Simulation summary

TaMn5Al4 (space group P4/mmm) by DFT (r2SCAN) (remark: doubtful) → elastic constant C44 102.8 GPa, Poisson's ratio (Hill average) 0.275, longitudinal speed of sound in a polycrystal 5.002 km/s, transverse speed of sound in a polycrystal 2.785 km/s, elastic Debye temperature 379.6 K